According to vdW-DF2, Rb6Te5Se (P31m) (remark: doubtful: the cell and its end members may not have kept one structure) has an excess enthalpy over a mechanical mixture of P-62m RbSe and P-62m RbTe of 1.553 meV atom⁻¹.